Tl5F3Br2 (space group C2/m), (010) surface, 8.6 Å film; LDA; electron affinity (EA): 2.94 eV
(11-20)-oriented LuTeH surface (space group P-6m2), 5.8 Å film; r2SCAN+D3(BJ)-ATM+SOC; electron affinity (EA): 3.38 eV